Calculated properties

We ran LDA (VWN) on tetragonal TiVZn₄ (P4/mmm, No. 123) and found that its mean density of states in a window of roughly ±0.2 eV centred on EF is 0.574 states/eV per atom. We ran r²SCAN on a neutral gallium-on-chromium antisite (GaCr) in hexagonal TaCrGaC (P6̄m2, No. 187) (32-atom cell) (remark: doubtful) and found that its cell spin magnetic moment is 13.74 μ_B.